{"compound": "Ir3MnLa2Si4", "space_group": "C222", "system": "arsenic-for-silicon substitution (AsSi) (site 3 of 3), site fraction 1/12", "method": "PBEsol", "density of states N(E) averaged over approximately EF ± 0.4 eV [states/eV per atom]": 0.687, "electron spin polarization in an energy window around EF [%]": -12.79, "net magnetic moment of the simulation cell (spin only) [μ_B]": 6.661, "highest spin magnetic moment among all atomic sites [μ_B]": 2.333}
{"compound": "Heusler AlAu2Sc", "system": "neutral vacancy on the aluminum sublattice (VAl), 32-atom supercell", "method": "HISS", "density of states N(E) averaged over approximately EF ± 0.4 eV [states/eV per atom]": 0.359}
{"compound": "AlMo2WN4", "space_group": "P3m1", "system": "neutral hydrogen interstitial defect (H_i), 32-atom supercell", "method": "HSE06", "density of states N(E) averaged over approximately EF ± 0.4 eV [states/eV per atom]": 0.365}
{"compound": "Pd4MgSb", "space_group": "C2/m", "system": "neutral antimony-on-palladium antisite defect (SbPd) (next to 2 Mg, 7 Pd and 3 Sb), 36-atom supercell", "method": "HSE06", "density of states N(E) averaged over approximately EF ± 0.4 eV [states/eV per atom]": 0.286}